According to r2SCAN, NaSi (sodium silicide) (C2/c) has an average net Bader charge per Na atom of 0.82 e and an average net Bader charge per Si atom of -0.82 e.

At the r2SCAN level, HoNi4B (P6/mmm) shows an average net Bader charge per Ho atom of 1.60 e, an average net Bader charge per Ni atom of -0.32 e and an average net Bader charge per B atom of -0.32 e.

At the r2SCAN level, TiPd3In2 (P4/mmm) shows an average net Bader charge per Ti atom of 1.54 e, an average net Bader charge per Pd atom of -0.85 e and an average net Bader charge per In atom of 0.51 e.

According to r²SCAN+rVV10, Rb4CrSe4 (P4_2/nmc) has an average net Bader charge per Rb atom of 0.80 e, an average net Bader charge per Cr atom of 1.22 e and an average net Bader charge per Se atom of -1.10 e.